First-principles data

Zn2Cd2S2SeTe [Aem2, orthorhombic] by HSE06 (remark: doubtful: it includes the strain energy of another functional's geometry) => E − E(C2 ordering) 6.941 meV/atom
Li2PbSnS2Se2 [P-42m, tetragonal], P2 order with 67% unlike pairs by AM05 (remark: doubtful: it includes the strain energy of another functional's geometry) => E − E(C2 ordering) 10.93 meV/atom
Ag2Al2STe3 [P1, triclinic], P1 order with 50% unlike pairs by LDA (remark: doubtful: it includes the strain energy of another functional's geometry) => E − E(C2 ordering) 0.079 meV/atom
Be2Si2P3As [P1], P1 order with 58% unlike pairs by MN15 (remark: doubtful: it includes the strain energy of another functional's geometry) => E − E(C2 ordering) 43.34 meV/atom
Cu2ZnSnSe2Te2 [P1, triclinic], P1 order with 67% unlike pairs by PET-OMat-S (machine-learned potential) => E − E(C2 ordering) -1.741 meV/atom
Cd3ZnTe2Se2 [Fmm2, orthorhombic], P1 order with 67% unlike pairs by HSE06 (remark: doubtful: it includes the strain energy of another functional's geometry) => E − E(C2 ordering) 7.482 meV/atom
ZrTiN2 [P2/m] by HSE06 (remark: doubtful: it includes the strain energy of another functional's geometry) => E − E(C2 ordering) 23.40 meV/atom
MgCd2Te3 [C222, orthorhombic], C222 order with 13% unlike pairs by r²SCAN => E − E(C2 ordering) -0.943 meV/atom
GaAlBAs2P [P21] by r²SCAN => E − E(C2 ordering) -0.396 meV/atom
CoAlCl6 [C2/c, monoclinic] by optB88-vdW => E − E(C2 ordering) -0.066 meV/atom
As2SO2 [P1, triclinic], P1 order with 56% unlike pairs by SevenNet-l3i5+D3(BJ) (machine-learned potential) => E − E(C2 ordering) -13.69 meV/atom
CuAgCdSiSe2Te2 [Ama2] by WC (remark: doubtful: it includes the strain energy of another functional's geometry) => E − E(C2 ordering) 7.604 meV/atom